First-principles data

Calculations on an O atom (bonded to 1 In, 1 Ga and 1 Zn; 3.93 Å from the defect) at interstitial H (charge -1; as H on metal; nearest metals In at 1.8 Å, Zn at 1.9 Å, Zn at 2.5 Å, Zn at 3.0 Å and Zn at 3.0 Å) in amorphous oxide with a metal composition of In:Ga:Zn = 1:3:6 with r2SCAN (remark: not checked against measurements; a learned potential made the glass; usually not the lowest form at this charge; without the cell's charged background, about 0.2 eV higher per unit of positive charge; with the core hole its sign may differ) yield an initial-state O 1s core-level binding energy shift relative to the O average in the defect-free film of -0.30 eV and an initial-state chemical shift of the O 1s XPS binding energy from the same atom's defect-free value of -0.15 eV.
Calculations on an O atom (bonded to 2 Ga and 2 Zn; 3.30 Å from the defect) at an O vacancy (charge 0; the missing O was bonded to 1 In, 1 Ga and 1 Zn; nearest metals Ga at 1.7 Å, Zn at 1.7 Å, In at 2.2 Å, In at 3.0 Å and Zn at 3.3 Å) in amorphous oxide with a metal composition of In:Ga:Zn = 2:1:3 with r2SCAN (remark: not checked against measurements; a learned potential made the glass; with the core hole its sign may differ) yield an initial-state O 1s core-level binding energy shift relative to the O average in the defect-free film of -0.59 eV and an initial-state chemical shift of the O 1s XPS binding energy from the same atom's defect-free value of -0.07 eV.
With r2SCAN, we obtain for an O atom (bonded to 3 Ga; 3.14 Å from the defect) at interstitial H (charge -1; as a hydroxyl; nearest metals In at 2.6 Å, Ga at 2.8 Å, In at 2.9 Å, Ga at 3.0 Å and In at 3.1 Å) in amorphous In-Ga-Zn oxide (In:Ga:Zn = 2:3:1) (remark: not checked against measurements; a learned potential made the glass; metals trap two of the electrons, and in HSE06 such forms are almost never as stable as charge +1; includes a lasting rearrangement of the glass; without the cell's charged background, about 0.2 eV higher per unit of positive charge; with the core hole its sign may differ) an initial-state O 1s core-level binding energy shift relative to the O average in the defect-free film of 0.32 eV and an initial-state chemical shift of the O 1s XPS binding energy from the same atom's defect-free value of 0.13 eV.
With r2SCAN, we obtain for an O atom (bonded to 3 In and 1 Zn; 2.80 Å from the defect) at an O vacancy holding two H (charge +2; as one H on metal and a hydroxyl; the missing O was bonded to 3 In and 1 Ga; nearest metals Ga at 1.8 Å, In at 2.2 Å, In at 2.5 Å, In at 2.8 Å and In at 3.6 Å) in amorphous oxide with a metal composition of In:Ga:Zn = 10:1:1 (remark: not checked against measurements; a learned potential made the glass; includes a lasting rearrangement of the glass; without the cell's charged background, about 0.2 eV higher per unit of positive charge; with the core hole its sign may differ) an initial-state O 1s core-level binding energy shift relative to the O average in the defect-free film of 0.69 eV and an initial-state chemical shift of the O 1s XPS binding energy from the same atom's defect-free value of 0.22 eV.
With r2SCAN, we obtain for an O atom (bonded to 4 In; 3.14 Å from the defect) at an O vacancy (charge +2; the missing O was bonded to 3 In and 1 Ga; nearest metals Ga at 2.0 Å, In at 2.3 Å, In at 2.7 Å, In at 2.8 Å and In at 3.1 Å) in In-Ga-O in the amorphous phase (In:Ga at. ratio 3:1) (remark: not checked against measurements; a learned potential made the glass; without the cell's charged background, about 0.2 eV higher per unit of positive charge; with the core hole its sign may differ) an initial-state O 1s core-level binding energy shift relative to the O average in the defect-free film of 0.38 eV and an initial-state chemical shift of the O 1s XPS binding energy from the same atom's defect-free value of -0.03 eV.
With r2SCAN, we obtain for an O atom (bonded to 1 In and 3 Zn; 2.91 Å from the defect) at an O vacancy holding one H (charge +1; as H on metal; the missing O was bonded to 3 In and 2 Zn; nearest metals Zn at 1.9 Å, In at 2.1 Å, In at 2.5 Å, In at 2.7 Å and Zn at 2.7 Å) in amorphous In-Zn oxide (In:Zn = 1:2) (remark: not checked against measurements; a learned potential made the glass; without the cell's charged background, about 0.2 eV higher per unit of positive charge; with the core hole its sign may differ) an initial-state O 1s core-level binding energy shift relative to the O average in the defect-free film of 0.00 eV and an initial-state chemical shift of the O 1s XPS binding energy from the same atom's defect-free value of -0.07 eV.
With r2SCAN, we obtain for an O atom (bonded to 4 In; 3.03 Å from the defect) at an O vacancy holding one H (charge +1; as H on metal; the missing O was bonded to 2 In and 1 Zn; nearest metals Zn at 1.9 Å, In at 2.2 Å, In at 2.5 Å, Zn at 3.2 Å and In at 3.2 Å) in amorphous In-Zn oxide (In:Zn = 5:1) (remark: not checked against measurements; a learned potential made the glass; without the cell's charged background, about 0.2 eV higher per unit of positive charge; with the core hole its sign may differ) an initial-state O 1s core-level binding energy shift relative to the O average in the defect-free film of 0.63 eV and an initial-state chemical shift of the O 1s XPS binding energy from the same atom's defect-free value of 0.07 eV.
Calculations on an O atom (bonded to 2 In and 2 Zn; 3.26 Å from the defect) at an O vacancy (charge 0; the missing O was bonded to 1 In and 3 Zn; nearest metals Zn at 1.5 Å, Zn at 2.0 Å, Zn at 2.4 Å, In at 2.5 Å and Zn at 3.1 Å) in In-Zn-O in the amorphous phase (In:Zn at. ratio 1:5) with r2SCAN (remark: not checked against measurements; a learned potential made the glass; with the core hole its sign may differ) yield an initial-state O 1s core-level binding energy shift relative to the O average in the defect-free film of -0.07 eV and an initial-state chemical shift of the O 1s XPS binding energy from the same atom's defect-free value of 0.17 eV.
Calculations on an O atom (bonded to 2 In and 1 Ga; 3.98 Å from the defect) at an O vacancy (charge 0; the missing O was bonded to 2 In and 2 Zn; nearest metals Zn at 1.8 Å, In at 1.9 Å, Zn at 2.1 Å, In at 2.4 Å and Ga at 3.4 Å) in amorphous oxide with a metal composition of In:Ga:Zn = 4:2:3 with r2SCAN (remark: not checked against measurements; a learned potential made the glass; with the core hole its sign may differ) yield an initial-state O 1s core-level binding energy shift relative to the O average in the defect-free film of -0.60 eV and an initial-state chemical shift of the O 1s XPS binding energy from the same atom's defect-free value of -0.10 eV.
With r2SCAN, we obtain for an O atom (neighbours Ga at 1.83 Å (which has 5 O), In at 2.07 Å (5 O), In at 2.13 Å (6 O)) in amorphous oxide with a metal composition of In:Ga:Zn = 3:2:1 (quenched, defect-free, sample ID 7) (remark: not checked against measurements; a learned potential made the glass) an initial-state O 1s core-level binding energy shift relative to the O average in the defect-free film of 0.11 eV.
With r2SCAN, we obtain for an O atom (bonded to 2 Ga and 1 Zn; 3.72 Å from the defect) at an O vacancy (charge +2; the missing O was bonded to 1 Ga and 2 Zn; nearest metals Zn at 2.5 Å, Zn at 2.5 Å, Ga at 2.8 Å, Ga at 3.1 Å and Ga at 3.4 Å) in Ga-Zn-O in the amorphous phase (Ga:Zn at. ratio 1:1) (remark: not checked against measurements; a learned potential made the glass; includes a lasting rearrangement of the glass; without the cell's charged background, about 0.2 eV higher per unit of positive charge; with the core hole its sign may differ) an initial-state O 1s core-level binding energy shift relative to the O average in the defect-free film of 0.01 eV and an initial-state chemical shift of the O 1s XPS binding energy from the same atom's defect-free value of -0.07 eV.
With r2SCAN, we obtain for an O atom (bonded to 2 In, 1 Ga and 1 Zn; to 2 In and 1 Ga without the defect; 3.25 Å from the defect) at interstitial H (charge +1; as a hydroxyl; nearest metals Ga at 2.5 Å, Zn at 2.5 Å, Zn at 2.6 Å, In at 2.8 Å and Ga at 3.0 Å) in amorphous In-Ga-Zn oxide (In:Ga:Zn = 1:2:1) (remark: not checked against measurements; a learned potential made the glass; without the cell's charged background, about 0.2 eV higher per unit of positive charge; with the core hole its sign may differ) an initial-state O 1s core-level binding energy shift relative to the O average in the defect-free film of 1.09 eV and an initial-state chemical shift of the O 1s XPS binding energy from the same atom's defect-free value of 0.60 eV.